PBE predicts that Na2LaYO4 (C2/m) has a mean electron effective mass of 0.45 m_e.
LAK gives Na$_3$PS$_2$Se$_2$ (#9) (Cc-type ordering) (remark: doubtful: the cells may differ in a second way, such as a distortion that only some of them made, so their differences needn't come from the stated change) a mean electron effective mass of 0.59 m_e.